amorphous Al3O3N with one added Rh atom, net charge +2, Fermi energy at midgap, cell average over ground-state sites
functional: r2SCAN+rVV10 on r2SCAN geometries
remark: not checked against measurements; a learned potential made the glass
solution energy with bulk rhodium as the reference state: 3.62 eV
solution energy (atomic Rh reference): -2.17 eV

amorphous In-Ga-Zn-O (In:Ga:Zn = 2:3:1), In atom (bonded to 5 O and 1 H; to 6 O without the defect; 2.05 Å from the defect) at an O vacancy with one H 2.5 Å away (charge -1; as H on metal; the missing O was bonded to 2 In, 1 Ga and 1 Zn; the metals nearest to the vacant site are In at 1.6 Å, Ga at 1.7 Å, Zn at 2.3 Å, In at 2.6 Å and In at 3.5 Å)
functional: LAK on r2SCAN geometries
remark: such values missed their lab check, which had only other elements; a learned potential made the glass; metals trap two of the electrons, and in HSE06 such forms are almost never as stable as charge +1
QCC C_Q for In-115: -243 MHz